copper molybdenum oxide (Cu4MoO5) (C2/m, #12)
functional: r2SCAN
volume: 13 Å^3/atom